Computed values

With HSE06, we obtain for barium-doped ZrO2 in the polar Pca2_1 phase, Ba on 3.12% of cation sites with compensating V_O on 1.56% of O sites (stress-free, one quasi-random Zr31BaO63 cell) (remark: not checked against measurements) a cell parameter a of 5.289 Å, a b of 5.062 Å and a cell length c of 5.111 Å.